First-principles data

At the DFT (PBEsol) level, ZrSnO3 in P4mm (remark: doubtful) shows a mean Zr NN distance of 1.940 Å.